DFT (LDA) run on orthorhombic Mn3Ni5 in Cmmm, orthorhombic, +2% uniaxial deformation along [010] finished: magnetic moment = 1.60 μB/atom
r2SCAN+D3(BJ) run on rutile VO2 in P4_2/mnm, tetragonal, +4.5% shear deformation between [001] and [100] finished: magnetic moment = 0.33 μB/atom